crystal & system & functional & remark & lower limit of the base-10 logarithm of the rate of uptake on Ru(0001) relative to that on hydroxylated Si$_{3}$N$_{4}$ at 150 °C & lower limit of the base-10 logarithm of the rate of uptake on Ru(0001) relative to that on hydroxylated Si$_{3}$N$_{4}$ at 250 °C & lower limit of the base-10 logarithm of the rate of uptake on Ru(0001) relative to that on hydroxylated Si$_{3}$N$_{4}$ at 350 °C & upper bound of log10 of the Ru(0001)-to-hydroxylated-Si$_{3}$N$_{4}$ uptake-rate ratio at 150 °C & upper bound of log10 of the Ru(0001)-to-hydroxylated-Si$_{3}$N$_{4}$ uptake-rate ratio at 250 °C & upper bound of log10 of the Ru(0001)-to-hydroxylated-Si$_{3}$N$_{4}$ uptake-rate ratio at 350 °C \\
\hline
pristine Ru(0001) compared to β-Si$_{3}$N$_{4}$(0001) bearing OH (6.0 nm⁻²) and NH (6.0 nm⁻²) & initial uptake of tricarbonyl(2,3-dimethylbutadiene)ruthenium with no inhibitor, precursor pressure at the surface 10 Pa & transition-state theory on r2SCAN+rVV10 (no better than guessing on published processes) & this method missed its lab check on sticking probabilities; first steps on ideal surfaces, not a film's selectivity; the limits are for a further step that takes 1 s or no time; the slab has a lower form; this approach missed its lab check on selectivity; uptake on Ru(0001) may be too high & 13.5 & 12.0 & 11.0 & 14.8 & 14.0 & 12.6 \\